Calculated properties

Task: estimate the r2SCAN+rVV10 result for atomic Cl adsorbed on 4H-SiC(000-1), with one H on each top C atom (coverage 1.02 per nm²) (remark: not checked against measurements; the gap nearly closes, so it's sensitive to the cell and method).
Answer: adsorption energy E_ads (negative = exothermic) -1.06 eV and adsorption energy referenced to half a gas-phase Cl2 molecule 0.25 eV

Task: estimate the RPBE result for C migration by the vacancy mechanism in rock-salt TiN in Fm-3m (path: the lowest for long-range travel, on N's site, paired with a vacancy of N) (remark: a rival form or path lies close; not checked against measurements).
Answer: ΔP_min, lowest principal value of the transition-state elastic dipole tensor less the orientational average of the ground-state one (P > 0 for expansion) -6.6 eV, middle eigenvalue of ΔP = P_saddle − ⟨P_ground state⟩, with ⟨ ⟩ the average over orientations (positive for lattice expansion) 5.5 eV and largest principal value of the saddle-point elastic dipole tensor relative to the orientationally averaged ground-state dipole tensor (positive for lattice expansion) 23.7 eV

Task: estimate the PBEsol result for antisite disorder in Al3Ni in Pnma (long-range order parameter 0.00, where 1 is ordered and 0 random) (remark: the lattice partly rebuilt itself on relaxing; a cell changed shape, which a film might not allow).
Answer: minimum interatomic distance r_min for Ni-Ni pairs 2.37 Å, shortest Ni–Al distance 2.26 Å and minimum interatomic distance r_min for Al-Al pairs 2.49 Å

Q: What does rev-vdW-DF2 give for the band of the N-C stretch of CH2 bonded to C and N (mixed with the N-C stretch of CH3 bonded to N; skeletal bend at Hf bonded to five N; 2 modes per cell) at the reacting site after the step N-H* + Hf(NEtMe)4 → N-Hf(NEtMe)3* + HNEtMe on (101)-oriented alpha-cristobalite SiO2 with 4.9 surface NH2 sites per nm² (simulation cell of 1.6 nm²) (remark: not checked against measurements; one of several forms of this termination; the product may have lower forms)?
A: The IR intensity per cell from the dynamic dipole normal to the surface is 34 km/mol.

Task: estimate the PBEsol on rescaled r2SCAN geometries result for a free-standing 3.02 nm thick (111) film of W in Im-3m (33 atomic layers) (remark: this method missed its lab check on elements' work functions).
Answer: Φ 4.26 eV

Task: estimate the r²SCAN result for an O atom (bonded to 1 In, 2 Ga and 1 Zn; 3.37 Å from the defect) at an O vacancy holding one H (charge +1; as H on metal; the missing O was bonded to 2 In and 2 Zn; nearest metals Zn at 1.7 Å, In at 2.3 Å, Zn at 2.4 Å, In at 2.8 Å and Zn at 4.3 Å) in low-density amorphous InGaZnO4 (5.24 g/cm³) (remark: such values missed their lab check; a learned potential made the glass; includes a lasting rearrangement of the glass).
Answer: ¹⁷O C_Q -0.83 MHz and ηQ 0.67

Q: What does ωB97M-V/SMD//B3LYP-D4 with no outer waters give for the monoanion [Fe(C6H5O7)(OH)(H2O)2]⁻ in water solution (octahedral, sextet, ligand bound by 1 alcohol O and 2 carboxyl O, protonated at carboxyl O; ligand, in any protonation state: citrate)?
A: The Wiberg bond order from Fe to the ligand's alcohol O is 0.42, the smallest Fe–O_carboxyl WBI is 0.22, the maximum Fe–O(carboxyl) Wiberg bond index (WBI) is 0.27, the Fe–OH Wiberg bond index is 0.54, the min. Fe–O(aqua) Wiberg bond order (WBO) is 0.16 and the Fe–H₂O Wiberg bond order (highest value) is 0.17.

Q: What does ωB97M-V//ωB97X-D3(BJ) give for the gas-phase dissociation Ru(allyl)I(CO)3⁻ (rearranged) → Ru(allyl)(CO)3 + I⁻ (remark: not checked against measurements)?
A: The energy of dissociation at 0 K is 0.63 eV.

Q: What does r2SCAN+rVV10 give for w-Al0.75Sc0.25N:Ga with Ga at 16.7% of cation sites ((0001) film, -3% biaxial strain, one Al28Sc12Ga8N48 SQS)?
A: The density ρ is 3.965 g/cm^3, the effective IR-active phonon frequency for E ⊥ c is 637 cm-1 and the effective polar phonon frequency for E ∥ c is 569 cm-1.

Task: estimate the RPBE//rev-vdW-DF2 result for the reaction Ni(iPr-dad)2(g) + 2 SiH4(g) → NiSi2(s) + 4 CH3CN(g) + 4 C2H4(g) + 6 H2(g) (iPr-dad: 1,4-diisopropyl-1,4-diazabutadiene) (remark: this method missed its lab check, putting depositions too far uphill).
Answer: ΔE_elec of reaction 3.20 eV, reaction Gibbs energy at 200 °C with all gaseous species at partial pressures of 1 bar -5.96 eV, reaction Gibbs energy at 300 °C with all gaseous species at partial pressures of 1 bar -7.62 eV and reaction Gibbs energy at 400 °C with all gaseous species at partial pressures of 1 bar -9.28 eV

Task: estimate the transition-state theory with Eckart tunneling on PBE0-D3(BJ)//ωB97X-D3(BJ) result for the gas-phase reaction Hf(CH3O)3Cp + HOSiH2OSiH2OH → Hf(OSiH2OSiH2OH)(CH3O)2Cp + CH3OH (second reactant: a molecular model of a pair of neighbouring silanols; surface modeled: silica) (remark: not checked against measurements; a proton relay through the neighboring OH wasn't searched, and can be far lower; overstated, as the saddle lies below the reactants).
Answer: log10 k at 100 °C (high-pressure limit, k in cm³ molecule⁻¹ s⁻¹) -10.7, log10 k at 200 °C (high-pressure limit, k in cm³ molecule⁻¹ s⁻¹) -12.2, log10 k at 300 °C (high-pressure limit, k in cm³ molecule⁻¹ s⁻¹) -13.2 and log10 k at 400 °C (high-pressure limit, k in cm³ molecule⁻¹ s⁻¹) -13.9

Q: What does scalar-relativistic LDA give for an isolated pair of neutral Nb and Re atoms (lowest electronic state found, relative to the separate atoms) (remark: not checked against measurements)?
A: The pair potential V(r) at r = 0.8 Å is 615.5 eV, the pair potential V(r) at r = 0.9 Å is 362.1 eV and the pair potential V(r) at r = 1 Å is 213.5 eV.